{"compound": "bare Ti(0001) slab", "system": "surface Ti atom (bonded to H and 9 Ti, and to O of the adsorbate; 0.2 Å above the adsorbate-free surface's top heavy atom) beside reacted HCOOH (split into CHO2 (on Ti) and H (on Ti)), surface coverage 0.84 nm⁻²", "method": "r2SCAN+rVV10", "remark": "other products may be lower", "Ti–H bond length [Å]": 2.00, "minimum bond distance r_min(Ti–Ti) [Å]": 2.71, "longest Ti-Ti bond distance [Å]": 3.09, "Ti–O(ads) bond length [Å]": 2.20}